DFT results

K2LaScNb4O12 (space group I4/mmm)
functional: SevenNet-0 (machine-learned potential)
remark: doubtful: the cell and its end members may not have kept one structure
enthalpy of mixing ΔH_mix from the P4/mmm end members KLaNb₂O₆ and KScNb₂O₆: -7.302 meV per atom